Calculated properties

## interstitial O near the interface of amorphous SiO2 on monolayer MoS2, 0.2 Å into the monolayer MoS2 from interface 1, bonded to 1 S at charge 0, bonded to 1 S at charge -2
HSE06+D3(BJ) results
remark: one site in one model; one charge is only metastable; a charge may be bound only by the small cell; this method missed its lab check
E(0/-1) − E_v, 1L-MoS2: 2.21 eV
depth of the (0/-1) trap level below the conduction band edge of monolayer MoS2: -0.09 eV
0/-1 trap level above the valence band edge of amorphous SiO2: 4.91 eV
(0/-1) charge transition level below the CBM of amorphous SiO2: 2.56 eV

## near-interface O dangling bond back-bonded to two Hf for amorphous HfO2 on monolayer MoS2, at a depth of 1.2 Å in amorphous HfO2 from interface 1
HSE06+D3(BJ) results
remark: one site in one model; a metastable level; this method missed its lab check
E(+1/0) − E_v, 1L-MoS2: 0.52 eV

## O vacancy near the interface of amorphous Al2O3 on single-layer MoS2, at a depth of 3.7 Å in amorphous Al2O3 from interface 1, 3-fold coordinated by Al
r2SCAN+rVV10 results
remark: one site in one model; one charge is only metastable; not converged with the cell's size; the same calculation in HSE06 missed its lab check
E(+1/0) − E_v, 1L-MoS2: 2.20 eV